First-principles data

DFT-r2SCAN gives an O atom (bonded to 1 In, 1 Ga and 2 Zn; 3.09 Å from the defect) at an O vacancy (charge 0; the missing O was bonded to 3 In; nearest metals In at 1.7 Å, In at 1.8 Å, In at 2.1 Å, Zn at 3.1 Å and In at 3.2 Å) in amorphous InGaZnO4 (remark: not checked against measurements; a learned potential made the glass; with the core hole its sign may differ) an initial-state oxygen 1s core-electron binding energy minus its mean value in the film without defects of 0.36 eV and an initial-state ΔBE(O 1s) vs. the same atom without the defect of -0.02 eV.